InPd2Zr, (110) thin film, about 7 Å thick, with Ga for the outermost In
functional: PBEsol
mean nearest-neighbour distance: 2.736 Å
height difference Δz between the highest and lowest atoms: 4.764 Å
separation between a replacement atom and the closest atom in the rest of the thin film: 2.812 Å

CuGe2As3 (space group Cm), S_As center (next to 2 Cu and 2 Ge), 1 in 15
functional: PBEsol
substitution energy: -0.27 eV